| Formula | Symmetry | Theory | net spin moment [μB/atom] |
|---|---|---|---|
| Mn3GeC | I4/mcm | r²SCAN | 0.21 |
| KSrCuBr5 | C2/c | r2SCAN+U+rVV10 | 0.00 |
| HfZr4Fe5 | P4/mmm | r²SCAN | 0.00 |
| K2MnUTe4 | P2/m | r2SCAN+rVV10 | 0.88 |